Calculated properties

formula & symmetry & system & functional & remark & result & expt. \\
\hline
trigonal YSc2N3 & P-3m1 & - & RPBE & doubtful: so small a gap may close between the k-points & calculated electronic band gap 0.02 eV & - \\
Ni3SO6 & R3 & - & PBE & not the ground state & me* 3.49 mₑ & - \\
B2 FeRh & - & - & r²SCAN & - & magnetization M 2.18 μ_B/atom & saturation moment per atom = 1.85 μB (CsCl-type, polycrystal, 52.0 at.% Rh; high-temperature ferromagnetic phase, extrapolated to 0 K, magnetization) \\
tetragonal Ti2CO2 & I-4m2 & (110) in-plane biaxial strain of +1.2% & PBE+D3(BJ) & - & E(ε) − E(0) 0.836 meV per atom; direction-averaged in-plane stress σip (positive for tension) 1.055 GPa & - \\
monoclinic ordered Sb2Se1.5Te1.5 & C2/m & - & rev-vdW-DF2 & - & shortest center-to-vertex distance in the Sb coordination polyhedron 2.821 Å; longest Sb–neighbour distance in the first coordination sphere 3.159 Å & - \\
trigonal HfTa4NbC6 & P3m1 & - & PBE & - & electronic density of states near the Fermi level (within about 0.4 eV) 0.302 states/eV per atom & - \\
orthorhombic W2CuPt & Pmm2 & - & SevenNet-l3i5 (machine-learned potential) & - & average volume per atom 14.9 Å³ per atom & - \\
orthorhombic CoPtNi & Imm2 & +1.5% strain along the [100] axis, no transverse cell relaxation & PBEsol & - & average nearest-neighbor distance 2.542 Å; shortest center-to-vertex distance in the Ni coordination polyhedron 2.541 Å; longest Ni–neighbour distance in the first coordination sphere 2.661 Å & - \\
TaWC2 & Pmm2 & -1% biaxial strain in the (001) plane & r²SCAN & - & a 2.828 Å; lattice parameter b 2.949 Å; cell length c 5.195 Å; density 14.90 g/cc; average nearest-neighbor distance 2.206 Å; shortest center-to-vertex distance in the C coordination polyhedron 2.188 Å & - \\
trigonal Pb3SnC2 & P-3m1 & - & PBEsol & - & average volume per atom 24.1 Å³ per atom & - \\
RhCo & Pm-3m & - & r²SCAN & - & electronic density of states near the Fermi level (within about 0.2 eV) 0.661 states/eV per atom; average Fermi velocity 5.237 10⁵ m/s; spin polarisation in the vicinity of the Fermi level -75.47 %; maximum local spin moment 2.281 μB & - \\
orthorhombic Cu3Cd & Pmmm & - & PBE & - & electronic density of states near the Fermi level (within about 0.2 eV) 0.291 states/eV per atom; average Fermi velocity 10.88 10⁵ m/s & - \\
cubic perovskite BaRuO3 & Pm-3m & at p = 6 GPa & HSEsol & - & calculated electronic band gap 0.00 eV & - \\
orthorhombic ordered Ga0.5Al0.5P0.5As0.5 & Pmm2 & ε_[010] = -1.6%, uniaxial & LDA & - & calculated electronic band gap 0.99 eV & - \\
ScNbSi2 & Pmn21 & -1.2% biaxial strain in the (010) plane & LDA & - & calculated electronic band gap 0.00 eV & - \\
KTlTe & Pnma & - & PET-MAD-S 1.6 (machine-learned potential) & - & compression modulus 9 GPa & - \\
orthorhombic TaRu3O8 & Cmmm & - & PBE & - & average volume per atom 11.0 Å³ per atom & - \\
Pt4GeSi3 & Pm & -2.4% uniaxial strain along [100] & PBEsol & - & electronic density of states near the Fermi level (within about 0.2 eV) 0.233 states/eV per atom; E(ε) − E(0) 5.264 meV per atom; stress along the uniaxial loading direction (positive for tension) -4.645 GPa & - \\
orthorhombic VAsCl & Amm2 & ε_[001] = -1.6%, uniaxial & PBE+D3(BJ) & - & electronic density of states near the Fermi level (within about 0.4 eV) 0.681 states/eV per atom; maximum local spin moment 1.314 μB; E(ε) − E(0) 1.127 meV per atom; stress along the uniaxial loading direction (positive for tension) -1.239 GPa & - \\
tetragonal SrAlS2F & P4/mmm & - & LDA & - & average volume per atom 17.2 Å³ per atom & - \\
Pb2CdI6 & P3m1 & - & SevenNet-l3i5+D3(BJ) (machine-learned potential) & - & compression modulus 14 GPa & - \\
Ba2RuTaO6 & P4/mmm & +2% biaxial strain in the (001) plane & PBE & - & strain perpendicular to the (001) plane -0.962 % & - \\
trigonal Ca3P2 & P-3m1 & ε_[11-20] = +2%, uniaxial & GW (G₀W₀@PBE) & - & calculated direct band gap 2.250 eV & - \\
Cs2SnBr4Cl2 & I4/mmm & - & PBEsol & - & lowest zone-center optical phonon frequency (negative if imaginary) 26.93 cm^-1; ε∞ (isotropic average) 3.380; isotropically averaged refractive index n(λ → ∞) 1.839 & - \\